Computed values

According to HSE06, RbKNaP (space group P63mc, No. 186) has a calculated minimum vertical band gap of 0.883 eV and a hole effective mass (harmonic mean over directions) of 0.984 m_e. At the LAK level, In3Al3As5Sb (space group P3m1, No. 156) shows a calculated minimum vertical band gap of 0.232 eV.